When zinc blende gallium mononitride (F-43m, cubic) (uniaxial strain ε = -1.6% along [110]) is calculated with GGA-PBEsol, the calculated bandgap energy is 1.7 eV. When unstrained GaN (cubic, F-43m) is measured, the band gap is 3.3 eV.
We ran HSE06 hybrid DFT on KCN$_{5}$O$_{2}$ (Cc, monoclinic) and found that its calculated bandgap energy is 4.3 eV.
When In$_{2}$SnSe (Amm2, orthorhombic) is calculated with HSE06 hybrid DFT, the calculated bandgap energy is 0.0 eV.
We ran r²SCAN+D4 on C8H6BrN3O2 (P-1) (at 1 GPa) and found that its calculated bandgap energy is 2.9 eV.